Computed values

| crystal | space group | theory | result | observed |
|---|---|---|---|---|
| Nb4TaMo | P-3m1 | MACE-MPA-0 (machine-learned potential) | formation energy from the elements -0.04 eV/atom | - |
| Ti4W | I4/m | r2SCAN+rVV10 | density of states within about 0.2 eV of the Fermi energy 1.516 states/eV per atom | - |
| NbSiAs | P4/nmm, #129 | HSE06 hybrid DFT | calculated bandgap 0.00 eV | band gap 0 eV (PbFCl type, a metal, no gap) |
| RhCdIn | Imma, #74 | BEEF-vdW | formation energy from the elements -0.26 eV/atom | - |